DFT results

1. amorphous InGaZnO₄ (a-InGaZnO₄), O atom (bonded to 2 Ga and 1 Zn; 2.32 Å from the defect) at interstitial H (charge +1; as a hydroxyl; nearest metals Ga at 2.4 Å, Ga at 2.5 Å, Zn at 2.7 Å, Ga at 3.0 Å and Ga at 3.1 Å): DFT (r2SCAN) (remark: not checked against measurements; a learned potential made the glass; without the cell's charged background, about 0.2 eV higher per unit of positive charge; with the core hole its sign may differ) O 1s binding energy shift without final-state effects, relative to the O average in the defect-free film 0.08 eV, initial-state O 1s core-level binding energy shift relative to the same atom in the defect-free structure -0.05 eV